[r2SCAN+rVV10] BaSr2MgO (space group No. 123): interband contribution to ε2 at 0.5 eV = 37, interband contribution to ε2 at 0.75 eV = 23, interband contribution to ε2 at 1 eV = 14, interband contribution to ε2 at 1.25 eV = 11, interband contribution to ε2 at 1.5 eV = 9.2, interband contribution to ε2 at 2 eV = 6.5
[r²SCAN] Ag4Au4Ga (space group No. 139): interband contribution to ε2 at 3 eV = 5.8, interband contribution to ε2 at 5 eV = 4.2
[r²SCAN] Co3Ni2 (space group No. 166): interband contribution to ε2 at 0.5 eV = 89, interband contribution to ε2 at 0.75 eV = 49, interband contribution to ε2 at 1 eV = 31, interband contribution to ε2 at 1.25 eV = 26, interband contribution to ε2 at 1.5 eV = 24, interband contribution to ε2 at 2 eV = 21
[r²SCAN] BaSrAg2Zn2 (space group P-3m1): interband contribution to ε2 at 3 eV = 3.1, interband contribution to ε2 at 5 eV = 3.0
[r²SCAN] HfTi4Ni (space group P4/mmm): interband contribution to ε2 at 0.5 eV = 84, interband contribution to ε2 at 0.75 eV = 63, interband contribution to ε2 at 1 eV = 51, interband contribution to ε2 at 1.25 eV = 41, interband contribution to ε2 at 1.5 eV = 32, interband contribution to ε2 at 2 eV = 17
[r²SCAN] RhPd3Ge4 (space group No. 6): interband contribution to ε2 at 3 eV = 16, interband contribution to ε2 at 5 eV = 11
[r²SCAN] Ti4NbN2 (space group No. 166): interband contribution to ε2 at 3 eV = 16, interband contribution to ε2 at 5 eV = 9.5
[r²SCAN] SrIn3Sn (space group No. 63): interband contribution to ε2 at 3 eV = 16, interband contribution to ε2 at 5 eV = 3.5